HfTeSe (space group P3m1), S substituting for Se, 1 in 9 by PBE+D3(BJ) → ΔE_sub -0.5 eV